Simulation summary

Within HSE06 on r²SCAN geometries, an O atom (bonded to 1 In, 1 Ga and 1 Zn at 1.81 to 2.08 Å) in a-InGaZnO₄ (defect-free, quenched sample 6) (remark: such values missed their lab check; a learned potential made the glass) is found to have a ¹⁷O NMR quadrupolar coupling parameter C_Q of -3.29 MHz.